Simulation summary

- Cr2WF8 in No. 2: r2SCAN+U elastic constant C45 1.7 GPa, elastic constant C46 5.2 GPa, elastic constant C56 -9.1 GPa
- Cs2Zn3SnAs4 in C222: r2SCAN+rVV10 elastic constant C44 14.3 GPa, elastic constant C55 32.1 GPa, elastic constant C66 14.5 GPa
- SrMgV(PO4)2 in No. 2: r2SCAN+U elastic constant C24 1.2 GPa, elastic constant C25 5.2 GPa, elastic constant C26 12.7 GPa, elastic constant C34 0.7 GPa, elastic constant C35 8.8 GPa, elastic constant C36 3.9 GPa
- NiCu8Zn3 in No. 6: r²SCAN elastic constant C46 0.2 GPa